First-principles data

Compound & System & Functional & Remark & Shortest bond from adsorbate Cl to surface Pd [angstrom] & Largest-magnitude change in Si-Si bond length on adsorption (signed) [angstrom] & Largest change in Si-Cl bond length on adsorption [angstrom] \\
\hline
Si₂Cl₆ on an otherwise clean Pd(111) surface & adsorbed as the whole molecule, 0.95 per square nanometre & r2SCAN+rVV10 & at best metastable, as a reacted form is lower in r2SCAN+rVV10 & 2.75 & 0.036 & 0.017 \\